crystal & system & functional & remark & thickness above which it is more stable than the rutile (P42/mnm) phase (at that phase's density) [nm] \\
\hline
free film of anatase (I41/amd) TiO2 & with water at a chemical potential of -1.0 eV from a free molecule's energy at 0 K, from bulk and surface energies alone & r2SCAN+rVV10 & this method missed its lab check; probably wrong, as the bulk phases come out in the wrong order & 7.6 \\